Q: What does r2SCAN+rVV10 give for P63/mmc Lu(10-10) on Fm-3m CaO(100) (remark: this method failed a lab check: work of separation)?
A: The work per unit area to separate the interface into two free surfaces is 1.28 J m-2.

Q: What does r2SCAN+rVV10 give for the rhombohedral CdCl2 (0001)/orthorhombic CsS (010) interface?
A: The work per unit area to separate the interface into two free surfaces is 0.171 J m-2, the shortest film–substrate distance is 3.22 Å and the interface dipole is 0.500 eV.

Task: estimate the r2SCAN+rVV10 result for the cubic CdSe (110)/trigonal Te (10-10) interface.
Answer: work per unit area to separate the interface into two free surfaces 0.437 J m-2, shortest film–substrate distance 3.18 Å and interface dipole 0.595 eV

Q: What does r2SCAN+rVV10 give for the hexagonal Nb2AlC (0001)/orthorhombic AlGaN2 (100) [wurtzite (11-20)] interface (remark: this method failed a lab check: work of separation)?
A: The work per unit area to separate the interface into two free surfaces is 3.31 J m-2.

Task: estimate the r2SCAN+rVV10 result for the α-CaF2 (111)/hexagonal YSF (0001) interface.
Answer: work per unit area to separate the interface into two free surfaces 1.18 J m-2, shortest film–substrate distance 2.16 Å and interface dipole -0.871 eV

Task: estimate the r2SCAN+rVV10 result for the cubic RbCl (100)/cubic SrO (100) interface.
Answer: work per unit area to separate the interface into two free surfaces 0.270 J m-2, shortest film–substrate distance 3.10 Å and interface dipole -0.337 eV

Task: estimate the r2SCAN+rVV10 result for the cubic TaC (100)/tetragonal MoO2 (001) interface.
Answer: work per unit area to separate the interface into two free surfaces 1.75 J m-2, shortest film–substrate distance 2.01 Å and ΔΦ (TaC relative to MoO2) -0.885 eV

Task: estimate the r2SCAN+rVV10 result for the cubic SrS (100)/orthorhombic Sr2Si (001) interface.
Answer: work per unit area to separate the interface into two free surfaces 0.685 J m-2, shortest film–substrate distance 2.96 Å and interface dipole -0.437 eV

Task: estimate the r2SCAN+rVV10 result for P42/mnm IrO2(110) on Fd-3m NdMg2(100).
Answer: work per unit area to separate the interface into two free surfaces 4.46 J m-2, shortest film–substrate distance 1.95 Å and ΔΦ (IrO2 relative to NdMg2) 2.94 eV

Task: estimate the r2SCAN+rVV10 result for the hexagonal TaS2 (0001)/Chevrel-phase Mo3Te4 (10-11) interface.
Answer: work per unit area to separate the interface into two free surfaces 0.353 J m-2, shortest film–substrate distance 2.83 Å and ΔΦ (TaS2 relative to Mo3Te4) 1.12 eV

Q: What does r2SCAN+rVV10 give for the cubic BaZrO3 (100)/cubic Ge (110) interface, lattice match 4?
A: The work per unit area to separate the interface into two free surfaces is 0.694 J m-2, the shortest film–substrate distance is 1.84 Å and the interface dipole is -1.14 eV.

Task: estimate the r2SCAN+rVV10 result for P63/mmc Ti(0001) on Fm-3m LiI(100), fit 2 (remark: this method failed a lab check: work of separation).
Answer: work per unit area to separate the interface into two free surfaces 0.825 J m-2